Si in the core of the Σ13 (510)[001] STGB in FCC Cu, substitutional solute on the Cu site, 3.07 atoms nm⁻² | LAK + Landauer transport (remark: the same calculation in r2SCAN missed its lab check on pure metals' clean boundaries; may not be converged) | Δγ_GB (specific resistance change from the clean GB) 0.162 fΩ m² | specific resistance (resistance × area) 0.277 fΩ m² | mean electron reflection probability 23.8 % | Landauer–Büttiker conductance per unit area 0.8582 ×10¹⁵ S/m²
Ta solute at the Σ9 (114)[11̄0] STGB in bcc W, substitutional solute on the W site, 4.69 atoms nm⁻² | PBEsol + SOC + Landauer transport (remark: the same calculation in r2SCAN missed its lab check on pure metals' clean boundaries; may not be converged) | Δγ_GB (specific resistance change from the clean GB) -0.080 fΩ m² | specific resistance (resistance × area) 1.52 fΩ m² | mean electron reflection probability 55.1 % | Landauer–Büttiker conductance per unit area 0.3627 ×10¹⁵ S/m²
Ni at the Σ11 (332)[1-10] symmetric tilt grain boundary in bcc Mo, substituting for Mo, 4.3 solute atoms per nm² | r²SCAN + Landauer transport (remark: this method missed its lab check on pure metals' clean boundaries; may not be converged) | Δγ_GB (specific resistance change from the clean GB) -0.010 fΩ m² | specific resistance (resistance × area) 0.904 fΩ m² | mean electron reflection probability 52.1 % | Landauer–Büttiker conductance per unit area 0.5763 ×10¹⁵ S/m²
Mo occupying the Ni sublattice at the Σ9 (221)[11̄0] symmetric tilt boundary of CsCl-structured NiAl, solute coverage 1.35 atoms/nm² | r²SCAN + Landauer transport (remark: this method missed its lab check on pure metals' clean boundaries; a lower structure may exist; may not be converged) | Δγ_GB (specific resistance change from the clean GB) 0.14 fΩ m² | specific resistance (resistance × area) 1.25 fΩ m² | mean electron reflection probability 57.0 % | Landauer–Büttiker conductance per unit area 0.4561 ×10¹⁵ S/m²
P on the Si site at the Σ3 (112)[11̄0] symmetric tilt GB in CaF₂-type CoSi₂, solute coverage 0.96 atoms/nm² | LAK + Landauer transport (remark: the same calculation in r2SCAN missed its lab check on pure metals' clean boundaries; the solute hardly binds there; the solute's site lies off the boundary plane; may not be converged) | Δγ_GB (specific resistance change from the clean GB) 0.030 fΩ m² | specific resistance (resistance × area) 1.83 fΩ m² | mean electron reflection probability 59.6 % | Landauer–Büttiker conductance per unit area 0.3252 ×10¹⁵ S/m²
O impurity at the fcc Ir Σ9 (221)[11̄0] symmetric tilt GB, substitutional solute on the Ir site, 1.13 atoms nm⁻² | r²SCAN + Landauer transport (remark: this method missed its lab check on pure metals' clean boundaries; may not be converged) | Δγ_GB (specific resistance change from the clean GB) 0.052 fΩ m² | specific resistance (resistance × area) 0.686 fΩ m² | mean electron reflection probability 57.3 % | Landauer–Büttiker conductance per unit area 0.8353 ×10¹⁵ S/m²